DFT results

[HSE06 on r2SCAN geometries] amorphous InGaZnO4 with a low mass density of 5.53 g cm⁻³, In atom (neighbours O at 2.10, 2.12, 2.18, 2.26 and 2.50 Å; nearest metal Ga at 2.99 Å; 1.72 Å from the defect) with the most spin in its sphere at an O vacancy (charge +1; the missing O was bonded to 3 In and 1 Ga; nearest metals In at 1.7 Å, Ga at 2.0 Å, In at 2.5 Å, In at 2.5 Å and Zn at 3.3 Å) (remark: not checked against measurements; a learned potential made the glass; this method's Ga and In couplings were 30 to 70% too small in two measured radicals; the isotropic part lacks core polarization; this form is never the stable one in HSE06): isotropic hyperfine interaction with the indium-115 nucleus = 1979 MHz, smallest-magnitude eigenvalue of the In-115 hyperfine matrix = 1906 MHz, intermediate-magnitude principal value of the ¹¹⁵In hyperfine tensor = 1906 MHz, ¹¹⁵In HFCC (largest-magnitude principal component) = 2125 MHz
[HSE06-D3(BJ)//r2SCAN+rVV10] β-ZrF4(-111), reaction Zr(acac)* + F* + Hacac(g) → Zr(acac)2* + HF(g) at a top Zr atom (originally bonded to 6 F), 1.80 nm² cell (remark: not checked against measurements): reaction energy of ligand uptake = -0.04 eV